platinum tin germanide (PtSnGe) (P2₁), H at an interstitial site (Hᵢ)
functional: r²SCAN
single-atom hydrogen binding energy in the host: -0.37 eV
relaxation volume of one H interstitial: 5.2 Å³
Δμ_tot of the cell upon incorporation of a single H atom: 0.00 μ_B

Li₃Ca₉Nd₃Mg₃₄Zn₉ (R3m), H at an interstitial site (Hᵢ)
functional: r²SCAN
remark: 4f moments left out
single-atom hydrogen binding energy in the host: 1.10 eV
relaxation volume of one H interstitial: 1.3 Å³
Δμ_tot of the cell upon incorporation of a single H atom: -1.1 μ_B

LaCuAl₃ intermetallic (P4/nmm), H at an interstitial site (Hᵢ)
functional: r²SCAN
single-atom hydrogen binding energy in the host: 1.06 eV
relaxation volume of one H interstitial: 4.0 Å³
Δμ_tot of the cell upon incorporation of a single H atom: -0.76 μ_B

C14 MgCo₂, H at an interstitial site (Hᵢ)
functional: r²SCAN
single-atom hydrogen binding energy in the host: 0.01 eV
relaxation volume of one H interstitial: 5.2 Å³
Δμ_tot of the cell upon incorporation of a single H atom: -0.25 μ_B
drop in the cell's total magnetization with one H atom added: 0.25 μ_B